DFT results

With rev-vdW-DF2//r2SCAN+rVV10, we obtain for the reaction OH* + EtOH → OEt* + H2O (EtOH = ethanol) on a-MoO3 with 4.1 OH/nm² (Mo native oxide model) (surface cell area 1.46 nm²) (remark: not checked against measurements; one patch of a glass that a learned potential made) a reaction energy including product desorption, relative to the separated reactants of -0.16 eV.